| formula | symmetry | case | method | specific surface energy [J m-2] |
|---|---|---|---|---|
| orthorhombic AlSiCN | Pmm2, orthorhombic | (112) facet | r²SCAN+rVV10 | 2.75 |
| Ti5Sb | C2/m | (010) surface | r2SCAN | 1.53 |